compound; space group; functional; result
PdCo6; C2/m; EAM (force field); "shear modulus (Hill average) 53.94 GPa; Young's modulus (Hill average) 146.7 GPa; Poisson's ratio (Hill average) 0.360; longitudinal speed of sound in a polycrystal 5.166 km/s; transverse speed of sound in a polycrystal 2.416 km/s; elastic Debye temperature 355.6 K"
ZrGeO4; Cmmm; LDA; "shear modulus (Hill average) 114.5 GPa; Young's modulus (Hill average) 296.1 GPa; Poisson's ratio (Hill average) 0.294; longitudinal speed of sound in a polycrystal 8.198 km/s; transverse speed of sound in a polycrystal 4.430 km/s"